Pb2ZrTiO6 (space group R3m) by PBE (remark: doubtful: the cell is unstable against strain in DFT) -> C11 208.9 GPa, C12 95.93 GPa, C13 55.46 GPa, C33 168.5 GPa, C44 -4.65 GPa
cubic Ag2O (space group Pn-3m) by PBEsol (remark: doubtful) -> C11 87.70 GPa, C12 87.52 GPa, C44 -3.47 GPa
Zn₄NaAs₃ (space group P4/mmm) by PET-OMAD-S (machine-learned potential) (remark: doubtful: the cell is unstable against strain in DFT) -> C11 98.24 GPa, C12 10.66 GPa, C13 19.56 GPa, C33 57.70 GPa, C44 -6.71 GPa
AgZn (space group Pm-3m), on the lattice of AgCd by SevenNet-0 (machine-learned potential) -> C11 9.82 GPa, C12 21.59 GPa, C44 -2.99 GPa
fcc Pt by PBEsol (remark: doubtful) -> C11 364.1 GPa, C12 256.8 GPa [experimental value: C11 = 346.7 GPa (cubic, single crystal), C12 = 250.7 GPa (single crystal, 300 K)]
Zn₄Mn₃Re (space group P4/mmm) by MACE-MPA-0 (machine-learned potential) -> C11 105.5 GPa, C12 145.2 GPa, C13 112.3 GPa, C33 176.4 GPa, C44 97.42 GPa
TiHfSi (space group F-43m) by PET-OMat-S (machine-learned potential) -> C11 55.90 GPa, C12 92.79 GPa, C44 -30.62 GPa
β-RuTa by MACE-MPA-0 (machine-learned potential) (remark: doubtful: the cell is unstable against strain in DFT) -> C11 131.6 GPa, C12 232.3 GPa, C44 42.64 GPa